crystal & symmetry & system & method & remark & result \\
\hline
AuSe$_{2}$NbO$_{7}$ & Cmcm & - & PBE+D3(BJ) & - & electron band mass 0.65 m₀ \\
TaAg$_{3}$ & Pm$\bar{3}$m & +3% uniaxial strain along [111] & PBE & - & density of electronic states g(E) within roughly 0.2 eV on either side of the Fermi level 1.901 states/eV per atom; tension-positive uniaxial stress 3.357 GPa \\
cubic Ba1 Bi1 Na1 O6 Ti1 & F-43m & at 12 GPa & r2SCAN & - & atomic volume 12 Å³ per atom \\
Ti$_{6}$CN$_{5}$ & C2/m & - & r2SCAN & - & enthalpy of formation -1.8 eV per atom \\
Sb$_{2}$In$_{2}$Se$_{3}$Te$_{3}$ & Pm & - & r2SCAN+D3(BJ) & doubtful: it includes the strain energy of another functional's geometry & enthalpy of formation -0.3 eV per atom \\
Ge$_{7}$Se$_{6}$Te & C2/m & at 1.5 GPa & MACE-MPA-0 (machine-learned potential) & - & atomic volume 23 Å³ per atom \\
TaVSe$_{5}$ & P2/m & - & PBEsol & - & density 6.338 g cm⁻³; average nearest-neighbour interatomic distance 2.427 Å; a 4.901 Å; b lattice parameter 4.318 Å; length of lattice vector c 15.52 Å; β (conventional cell) 90.59 degrees \\
PdPt$_{3}$Te$_{4}$ & Cm & - & PBE+D3(BJ) & - & density of electronic states g(E) within roughly 0.2 eV on either side of the Fermi level 0.511 states/eV per atom \\